Computed values

When Si on B's site next to a vacancy of B in BN (F-43m) (charge 0, spin 1, about Cs symmetry, nucleus: N with 3 B at 1.52 to 1.53 Å, with the most spin) is calculated with HSE, the principal ¹⁴N hyperfine value (smallest in size) is 7.98 MHz, the principal ¹⁴N hyperfine value (middle in size) is 8.36 MHz, the principal ¹⁴N hyperfine value (largest in size) is 62.5 MHz and the core-polarization part of the isotropic ¹⁴N hyperfine coupling is -18.0 MHz.

When Mn on Al's site in wurtzite AlN (P63mc) (charge +2, spin 1, about C3v symmetry, nucleus: N with 4 Al at 1.87 to 1.90 Å, 3.66 Å from the atom with the most spin, mean of 6 alike) is calculated with HSE, the principal ¹⁴N hyperfine value (smallest in size) is 0.22 MHz, the principal ¹⁴N hyperfine value (middle in size) is 0.28 MHz, the principal ¹⁴N hyperfine value (largest in size) is 0.69 MHz and the core-polarization part of the isotropic ¹⁴N hyperfine coupling is -0.06 MHz.